First-principles data

We ran SCAN on cubic MgCdGa₄O₈ (space group F4̄3m) (remark: doubtful: it includes the strain energy of another functional's geometry) and found that its ΔH_f is -2.13 eV atom⁻¹. When trigonal KGeSb (space group P3m1) is calculated with MACE-MPA-0 (machine-learned potential), the ΔH_f is -0.26 eV atom⁻¹. We ran SevenNet-l3i5 (machine-learned potential) on NaAuF4 (space group I4/mcm) and found that its ΔH_f is -1.75 eV atom⁻¹. When trigonal Sr₃S₂Se (space group P3̄m1) is calculated with DFT-LDA, the ΔH_f is -2.40 eV atom⁻¹. When monoclinic K₂Li₂SnSe₄ (space group C2/m) is calculated with r2SCAN meta-GGA, the ΔH_f is -1.13 eV atom⁻¹. We ran vdW-DF on tetragonal Mg₂SiSe₄ (space group I4̄2m) and found that its ΔH_f is -0.97 eV atom⁻¹. When trigonal PbHgSe₂ (space group P3m1) is calculated with r2SCAN meta-GGA, the ΔH_f is -0.35 eV atom⁻¹. When Zn2GeSeS3 (space group Cm) is calculated with r2SCAN+SOC, the ΔH_f is -0.71 eV atom⁻¹. We ran PET-MAD-S 1.6 (machine-learned potential) on SrPdF6 (space group Fm-3m) and found that its ΔH_f is -2.52 eV atom⁻¹. We ran r2SCAN meta-GGA on CdMg4S4Se (space group R3m) and found that its ΔH_f is -1.46 eV atom⁻¹. We ran DFT-LDA on cubic HfIr₂In (space group Fm3̄m) and found that its ΔH_f is -0.62 eV atom⁻¹. We ran r2SCAN meta-GGA on Ca2AuO2Br (space group R-3m) and found that its ΔH_f is -2.28 eV atom⁻¹. When tetragonal BaZnBiF (space group P4/nmm) is calculated with r2SCAN meta-GGA, the ΔH_f is -1.90 eV atom⁻¹. When tetragonal Li₂BaSnO₄ (space group I4̄2m) is calculated with RPA@r2SCAN, the ΔH_f is -2.28 eV atom⁻¹. When trigonal GaSi₅ (space group P3̄m1) is calculated with DFT-LDA, the ΔH_f is 0.41 eV atom⁻¹. We ran HSE06 hybrid DFT on TiCdGa2 (space group P4/mmm) and found that its ΔH_f is -0.24 eV atom⁻¹.